Calculated properties

Compound & Case & Theory & Remark & Relative weight of the soft mode in the phonon part of the permittivity (E ∥ c) \\
\hline
SrTiO$_{3}$ perovskite with 1 Sr on Ti sites and 1 oxygen vacancy per 8 f.u. & zero-stress geometry in P1, lowest-energy atomic arrangement found, axes chosen so that a$_{pc}$ ≤ b$_{pc}$ ≤ c$_{pc}$ & r²SCAN+rVV10 & this method missed its lab check; the cell is polar, so this may be a frozen ferroelectric's response; omits the quantum motion that keeps real SrTiO3 non-polar & 0.11 \\